Simulation summary

Crystal, Case, Method, Remark, Result
"Ir(fcc)/Mo(bcc, 4 ML)/Ir(fcc) stack in the (111)/(110)/(111) orientation", "layers given from bottom to top, coincidence supercell of 15:14:15 surface cells, strain ≤ 1.4%, close-packed directions rotated by 11° then 11° from one crystal to the next, both leads in the same orientation", GGA-PBEsol, the same calculation in r2SCAN missed its lab check; an idealized interface, Mo/upper Ir interface work of adhesion 5.39 J m-2
interface joining the (111) face of fcc copper to the (110) face of CsCl-type OsAl, "bottom layer named first, 12:5 surface-cell coincidence, residual strain ≤ 1.7%, close-packed rows at 5° to those of the preceding crystal", RPBE, the same calculation in r2SCAN missed its lab check; an idealized interface, "W_adh, OsAl on Cu 2.73 J m-2"
the C54 TiSi2(001) / 7 atomic planes of N-terminated rock-salt TiN(111) / bcc Mo(110) junction, "listed from the bottom up, matched at 7:18:20 surface cells, strained by up to 3.1%, each crystal's close-packed rows turned from the last one's by 15° then 0°, with a the shortest axis and c the longest", r²SCAN, this method missed its lab check; an idealized interface; it has moments that may be an artifact; a lower structure may exist, work of adhesion (between the lower TiSi2 and the TiN) 2.96 J/m²; work of adhesion per unit area of the upper Mo to the TiN 4.65 J m-2
fcc Au (bottom) / fcc Cu (top) interface on (111) planes, "bottom layer named first, 3:4 surface-cell coincidence, residual strain ≤ 0.1%, close-packed rows at 30° to those of the preceding crystal", GGA-PBEsol, the same calculation in r2SCAN missed its lab check; an idealized interface, work of adhesion between lower gold and upper copper 2.40 J m-2
the fcc Cu(001) / Si-terminated fluorite CoSi2(001) junction, "listed from the bottom up, matched at 9:4 surface cells, strained by up to 0.5%, close-packed rows parallel", r²SCAN, this method missed its lab check; an idealized interface; a lower structure may exist, "W_adh, CoSi2 on Cu 2.46 J m-2"
fcc Al(111) / L12 Al3Sc(111) junction, "listed bottom to top, 4:1 surface-cell match, strain ≤ 1.2%, close-packed rows parallel", r²SCAN, this method missed its lab check; an idealized interface, "W_adh, Al3Sc on Al 2.08 J m-2"
D513 Ni2Al3(11-20) / 4 atomic planes of hcp Ru(0001) / D513 Ni2Al3(11-20) junction, "stacking sequence from the bottom, 2:11:2 surface-cell match, coherency strain at most 3%, relative azimuthal rotation of close-packed rows between neighbours 2° then 2°", GGA-PBEsol, the same calculation in r2SCAN missed its lab check; an idealized interface, Wad of the Ru/upper Ni2Al3 interface 4.21 J m-2
fcc Cu(111) / Al-terminated Cmmm Al2Ti(001) junction, "bottom layer named first, 18:4 surface-cell coincidence, residual strain ≤ 2.5%, close-packed rows at 2° to those of the preceding crystal", r²SCAN, this method missed its lab check; an idealized interface, "W_adh, Al2Ti on Cu 2.95 J m-2"
the coincidence interface of Al(111) with N-terminated TiN(111), "matched at 13:12 surface cells, rotated by 16.1°, TiN strained by -1.7% and -1.7%", r²SCAN, this method missed its lab check; an idealized interface; the clean interface may be only metastable, "thermodynamic work of adhesion 3.92 J m-2; separation energy of the interface, with interfacial atoms staying on their original sides 4.32 J m-2"
Ir2Si-terminated MnP-type IrSi(101) / 7 atomic planes of Ta-terminated rock-salt TaN(111) / Ir2Si-terminated MnP-type IrSi(101) junction, "layers given from bottom to top, coincidence supercell of 4:12:4 surface cells, strain ≤ 3.1%, close-packed directions rotated by 13° then 13° from one crystal to the next, both leads in the same orientation", r²SCAN, this method missed its lab check; an idealized interface; a layer is distorted or partly rebuilt; a lower structure may exist, "Wa, TaN/overlying IrSi interface 5.27 J m-2"
fcc Ir(111) / L10 TiAl(101) junction, "listed bottom to top, 4:2 surface-cell match, strain ≤ 2.5%, close-packed rows parallel", r²SCAN, this method missed its lab check; an idealized interface, "W_adh, TiAl on Ir 5.51 J m-2"
hcp Ru(0001) / L12 Al3Lu(111) junction, "bottom layer named first, 13:3 surface-cell coincidence, residual strain ≤ 2.3%, close-packed rows at 16° to those of the preceding crystal", RPBE, the same calculation in r2SCAN missed its lab check; an idealized interface, "W_adh, Al3Lu on Ru 3.27 J m-2"
the bcc Mo(110) / 3 atomic planes of Ta-terminated rock-salt TaN(111) / CsCl-type NiAl(110) junction, "listed from the bottom up, matched at 6:5:4 surface cells, strained by up to 3.6%, each crystal's close-packed rows turned from the last one's by 19° then 25°", RPBE, the same calculation in r2SCAN missed its lab check; an idealized interface, "Wad of the Mo(bottom)/TaN interface 4.39 J m-2; Wa, TaN/overlying NiAl interface 3.39 J m-2"
MnP-type NiSi(010) / 4 atomic planes of rock-salt TiN(001) / MnP-type NiSi(010) junction, "stacking sequence from the bottom, 5:16:5 surface-cell match, coherency strain at most 3%, relative azimuthal rotation of close-packed rows between neighbours 3° then 3°", RPBE, the same calculation in r2SCAN missed its lab check; an idealized interface; a lower structure may exist, "work of adhesion (between the lower NiSi and the TiN) 0.75 J/m²; Wa, TiN/overlying NiSi interface 0.79 J m-2"
junction formed by inserting 2 atomic layers of (110)-oriented bcc tantalum between two (110) faces of bcc molybdenum, "lowest layer listed first, strain within 3.1%, close-packed rows parallel", r²SCAN, this method missed its lab check; an idealized interface, Ta/upper Mo interface work of adhesion 6.01 J m-2
the fcc Cu(111) / D022 Al3Ta(112) junction, "listed from the bottom up, matched at 15:3 surface cells, strained by up to 2.4%, each crystal's close-packed rows turned from the last one's by 11°", GGA-PBEsol, the same calculation in r2SCAN missed its lab check; an idealized interface, "W_adh, Al3Ta on Cu 3.08 J m-2"